Compound & Symmetry & Theory & Result \\
\hline
fluorite-type TiH$_{2}$ & - & DFT-PBE & density of electronic states g(E) within roughly 0.4 eV on either side of the Fermi level 0.479 states/eV per atom \\
rhombohedral TiV$_{2}$B$_{6}$ & R$\bar{3}$m, rhombohedral & WC & density of electronic states g(E) within roughly 0.4 eV on either side of the Fermi level 0.345 states/eV per atom \\
B2 RuAl & Pm$\bar{3}$m, cubic & DFT-PBE & density of electronic states g(E) within roughly 0.4 eV on either side of the Fermi level 0.756 states/eV per atom; direction-averaged Drude plasma frequency 7.673 eV; directionally averaged resistivity–mean free path product 5.634 10⁻¹⁶ Ω m² \\
tetragonal LuTiN$_{2}$ & P4/mmm, tetragonal & DFT-PBE & density of electronic states g(E) within roughly 0.4 eV on either side of the Fermi level 0.323 states/eV per atom; energy of mixing ΔE$_{mix}$ (reference states: LuN and TiN, both in space group Fm$\bar{3}$m) 158.0 meV/atom \\
orthorhombic OsP$_{2}$ & Immm, orthorhombic & DFT (LDA) & density of electronic states g(E) within roughly 0.4 eV on either side of the Fermi level 0.468 states/eV per atom \\
fcc Ag & - & AM05 & density of electronic states g(E) within roughly 0.4 eV on either side of the Fermi level 0.269 states/eV per atom \\
cubic IrRh$_{3}$ & Pm$\bar{3}$m, cubic & DFT-PBEsol & density of electronic states g(E) within roughly 0.4 eV on either side of the Fermi level 1.247 states/eV per atom; VRH shear modulus G 192.4 GPa; Young's modulus (Voigt–Reuss–Hill average) 481.2 GPa; largest normal-mode wavenumber at the simulation cell's Brillouin-zone center 233.5 cm-1; mixing enthalpy (reference states: Ir and Rh, both in space group Fm$\bar{3}$m) -13.40 meV/atom; ν (Hill average) 0.251 \\
cubic TaTi$_{3}$C$_{4}$ & Pm$\bar{3}$m, cubic & DFT-PBEsol & density of electronic states g(E) within roughly 0.4 eV on either side of the Fermi level 0.238 states/eV per atom; VRH shear modulus G 209.4 GPa; Young's modulus (Voigt–Reuss–Hill average) 506.1 GPa; largest normal-mode wavenumber at the simulation cell's Brillouin-zone center 657.1 cm-1; energy of mixing ΔE$_{mix}$ (reference states: TaC and TiC, both in space group Fm$\bar{3}$m) -55.92 meV/atom; ν (Hill average) 0.208 \\
cubic ordered YCd$_{0.25}$Hg$_{0.75}$ & Im$\bar{3}$m, cubic & DFT-PBEsol & density of electronic states g(E) within roughly 0.4 eV on either side of the Fermi level 0.953 states/eV per atom; VRH shear modulus G 27.45 GPa; Young's modulus (Voigt–Reuss–Hill average) 73.01 GPa; largest normal-mode wavenumber at the simulation cell's Brillouin-zone center 163.7 cm-1; energy of mixing ΔE$_{mix}$ (reference states: YCd and YHg, both in space group Pm$\bar{3}$m) 2.360 meV/atom; ν (Hill average) 0.330 \\
fcc Ca & Fm$\bar{3}$m, cubic & DFT-PBE & density of electronic states g(E) within roughly 0.4 eV on either side of the Fermi level 1.188 states/eV per atom \\
tetragonal ScTiN$_{2}$ & P4/mmm, tetragonal & DFT (LDA) & density of electronic states g(E) within roughly 0.4 eV on either side of the Fermi level 0.268 states/eV per atom; energy of mixing ΔE$_{mix}$ (reference states: TiN and ScN, both in space group Fm$\bar{3}$m) 18.27 meV/atom \\
rocksalt InN & - & DFT-PBE & density of electronic states g(E) within roughly 0.4 eV on either side of the Fermi level 0.051 states/eV per atom \\